First-principles data

Ir3Si4 [Pnma] / r²SCAN / crystal density 11.20 g/cm³ / decomposition energy ΔEd (compound minus competing phases) 237 meV per atom / E_coh per atom 6.19 eV per atom / density of states at the Fermi level 0.27 per eV per atom; vs expt.: density = 11.36 g/cm³ (Rh3Si4 type, powder, X-ray density)
Mg13Zn13In2Te14Se14 [R3] / HSEsol / calculated bandgap energy 1.3 eV
trigonal TlScTeO6 [P321], (10-11) surface / r²SCAN (remark: may be polar) / surface energy 1.1 J m-2
orthorhombic Mg4V2O9 [Ibam] / r²SCAN+U / calculated Eg^dir 3.49 eV
monoclinic SrInVO5 [C2/c], neutral v_O defect, under oxygen-rich conditions / r²SCAN / formation enthalpy 3.1 eV
rhombohedral CaFeTi(PO4)3 [R3c] / HSE06 / maximum local magnetic moment 4.05 Bohr magnetons / saturation magnetic polarisation Js 0.00 T / E(lowest non-FM order) − E(FM) -14 meV per magnetic atom
hexagonal Ba6Mg2Bi [P-62m], (11-20) surface / RPBE / non-dissociative N2 adsorption energy with the RPBE functional -1.42 eV
monoclinic AlWO4F [C2/c] / r²SCAN / self-trapping energy EST of a hole 0.50 eV / depth of the in-gap state of the self-trapped hole 1.54 eV